Computed values

r2SCAN predicts that Sr2PdCu4Sb3 (space group P-4m2, #115) has a total DOS at the Fermi energy calculated with SOC of 0.24 per eV per atom.
r2SCAN+rVV10 predicts that La4Sb2PN2 (space group C2/m) has a total DOS at the Fermi energy calculated with SOC of 0.27 per eV per atom.
r2SCAN predicts that Fe2Pd2Pt (space group Immm) has a total DOS at the Fermi energy calculated with SOC of 0.63 per eV per atom.
r2SCAN predicts that BaAuZn2 (space group Cmcm, #63) has a total DOS at the Fermi energy calculated with SOC of 0.51 per eV per atom.
r2SCAN predicts that Sc2HfNb3N6 (space group C2/m, #12) has a total DOS at the Fermi energy calculated with SOC of 0.30 per eV per atom and an atomization energy per atom with SOC of 6.84 eV/atom.
r2SCAN gives Pd2BiSb (space group Pbcm, #57) a total DOS at the Fermi energy calculated with SOC of 0.41 per eV per atom.
r2SCAN predicts that CuInSn (space group F-43m, #216) has a total DOS at the Fermi energy calculated with SOC of 0.34 per eV per atom.
r2SCAN gives LaPtGe (space group P-6m2, #187) a total DOS at the Fermi energy calculated with SOC of 0.67 per eV per atom.
r2SCAN predicts that MgWB4 (space group Immm, #71) has a total DOS at the Fermi energy calculated with SOC of 0.17 per eV per atom and an atomization energy per atom with SOC of 5.96 eV/atom.
r2SCAN+rVV10 gives BaTiTe3 (space group P63/mmc, #194) a total DOS at the Fermi energy calculated with SOC of 0.34 per eV per atom.
r2SCAN gives NbVW4Mo2 (space group P-4m2) a total DOS at the Fermi energy calculated with SOC of 0.42 per eV per atom.
r2SCAN predicts that Zr3Pd2Pt (space group P21/m, #11) has a total DOS at the Fermi energy calculated with SOC of 0.66 per eV per atom.
r2SCAN gives Li2YbTaF8 (space group I-4) a total DOS at the Fermi energy calculated with SOC of 0.71 per eV per atom.
r2SCAN predicts that AuAs2 (space group C2/c, #15) has a total DOS at the Fermi energy calculated with SOC of 0.39 per eV per atom.
r2SCAN gives Mg6PtIn3 (space group Pnnm, #58) a total DOS at the Fermi energy calculated with SOC of 0.33 per eV per atom.
r2SCAN predicts that Ti4ZnBi (space group Cmmm, #65) has a total DOS at the Fermi energy calculated with SOC of 0.50 per eV per atom.